{"formula": "gaseous (cyclopentadienyl)tris(dimethylamido)hafnium (HfCp(NMe2)3)", "case": "Hf atom (bonded to 3 N and 5 C), free molecule", "xc": "r2SCAN+rVV10", "shortest bond length Hf-N [Å]": 2.04, "longest bond length Hf-N [Å]": 2.05, "shortest bond length Hf-C [Å]": 2.51, "longest bond length Hf-C [Å]": 2.56}
{"formula": "Si(100)(2×1) with 0.5 ML OH and 0.5 ML H paired on each dimer, with OH confined to one side of the row", "case": "Hf atom (in C9H24HfN3; bonded to 3 N, and to O of the surface) of the adsorbed product of the step O-H* + Hf(NEtMe)4 → O-Hf(NEtMe)3* + HNEtMe, adsorbed at an areal density of 0.85/nm²", "xc": "r2SCAN+rVV10", "remark": "the product may have lower forms", "shortest bond length Hf-N [Å]": 2.01, "longest bond length Hf-N [Å]": 2.07, "bond length Hf-O (to the surface) [Å]": 1.96, "height above the adsorbate-free surface's top heavy atom [Å]": 1.9}
{"formula": "bare monoclinic HfO2(-111)", "case": "Hf atom (in C9H24HfN3; bonded to 3 N, and to 3 O of the surface) of the adsorbed product of the step Hf(NEtMe)4 → Hf(NEtMe)3* + NEtMe*, coverage 0.76 per nm²", "xc": "r2SCAN+rVV10", "remark": "the product may have lower forms", "shortest bond length Hf-N [Å]": 2.04, "longest bond length Hf-N [Å]": 2.20, "shortest bond length Hf-O (to the surface) [Å]": 1.96, "longest bond length Hf-O (to the surface) [Å]": 2.46, "height above the adsorbate-free surface's top heavy atom [Å]": 1.1}
{"formula": "(101)-oriented α-cristobalite SiO2 with a single-silanol surface concentration of 4.9 × 10¹⁴ cm⁻²", "case": "Hf atom (in C9H16HfN2; bonded to 2 N and 5 C, and to O of the surface) of the adsorbed product of the step O-Hf(C5H5)(NMe2)2* + H → O-Hf(C5H5)(NMe2)(NMeCH2)* + H2 (earlier: HfCp(NMe2)3 binds at O-H and loses NMe2 as HNMe2), adsorbed at an areal density of 0.61/nm²", "xc": "r2SCAN+rVV10", "remark": "the product may have lower forms", "shortest bond length Hf-N [Å]": 2.05, "longest bond length Hf-N [Å]": 2.10, "shortest bond length Hf-C [Å]": 2.47, "longest bond length Hf-C [Å]": 2.52, "bond length Hf-O (to the surface) [Å]": 1.97, "height above the adsorbate-free surface's top heavy atom [Å]": 1.7}
{"formula": "NH/TiN(111) (1 ML, bulk-continuation N sites)", "case": "Hf atom (in C6H18HfN3; bonded to 3 N, and to 3 N of the surface) of the adsorbed product of the step N-H* + Hf(NMe2)4 → N-Hf(NMe2)3* + HNMe2, adsorbed at an areal density of 1.08/nm²", "xc": "r2SCAN+rVV10", "remark": "an idealized termination; the product may have lower forms", "shortest bond length Hf-N [Å]": 2.09, "longest bond length Hf-N [Å]": 2.11, "shortest bond length Hf-N (to the surface) [Å]": 2.20, "longest bond length Hf-N (to the surface) [Å]": 2.44, "height above the adsorbate-free surface's top heavy atom [Å]": 1.7}
{"formula": "(2×1)-reconstructed Si0.5Ge0.5(100) with each dimer atom capped by a single H", "case": "Hf atom (in C9H24HfN3; bonded to 3 N, and to Si of the surface) of the adsorbed product of the step Si-H* + Hf(NEtMe)4 → Si-Hf(NEtMe)3* + HNEtMe, adsorbed at an areal density of 0.82/nm²", "xc": "r2SCAN+rVV10", "remark": "one random arrangement of the alloy; the product may have lower forms", "shortest bond length Hf-N [Å]": 2.00, "longest bond length Hf-N [Å]": 2.01, "bond length Hf-Si (to the surface) [Å]": 2.78, "height above the adsorbate-free surface's top heavy atom [Å]": 2.8}
{"formula": "Si3N4(0001) (β phase, NH2: 6.0 nm⁻², NH: 6.0 nm⁻²)", "case": "Hf atom (in Cl2H3HfN2; bonded to 2 N and 2 Cl, and to 4 N of the surface) of the adsorbed product of the step N-HfCl3* + N2H4 → N-HfCl2(NHNH2)* + HCl (earlier: HfCl4 binds at N-H and loses Cl as HCl), adsorbed at an areal density of 0.67/nm²", "xc": "r2SCAN+rVV10", "remark": "the product may have lower forms", "shortest bond length Hf-N [Å]": 2.14, "longest bond length Hf-N [Å]": 2.30, "shortest bond length Hf-Cl [Å]": 2.52, "longest bond length Hf-Cl [Å]": 2.57, "shortest bond length Hf-N (to the surface) [Å]": 2.14, "longest bond length Hf-N (to the surface) [Å]": 2.65}